* non-crystalline SiO2 with 4.1 surface OH groups per square nanometer, reaction [C4H7O2]* + HfCp(NMe2)3 → NMe2* + [C4H7O2]Hf(C5H5)(NMe2)2 (HfCp(NMe2)3 = (cyclopentadienyl)tris(dimethylamido)hafnium) at a full inhibitor layer of butanoic acid (bound by nPrCOOH + OH* → C4H7O2* + H2O; 3.4 per nm²), lateral cell area 1.45 nm², under 10 Pa of gas: transition-state theory on optB88-vdW//r²SCAN+rVV10 (remark: not checked against measurements; from a constrained structure, not a true saddle; one patch of a glass that a learned potential made; the slab has a lower form; with estimated vibrations) lg(k/s⁻¹) for the reaction starting from the adsorbed state, 250 °C -11.0